Calculated properties

Within rev-vdW-DF2, Ti3VS3Se5 (P3m1) (-1.5% uniaxial strain along [1-100]) is found to have a unit cell dimension a of 3.350 Å, a lattice parameter c of 24.60 Å, a mass density of 4.715 g/cm^3, a mean NN distance of 2.487 Å, a smallest first-neighbour distance of vanadium of 2.399 Å and a distance from vanadium to the furthest atom in its first coordination sphere of 2.418 Å.